Simulation summary

orthorhombic Al2 N4 Sr3 [#52] was studied in r2SCAN+rVV10, where its volume equals 15.5 Å³ per atom.
Within r2SCAN, cubic Ca24 Hf3 Ir1 O32 [#221] is found to have a volume of 14.3 Å³ per atom.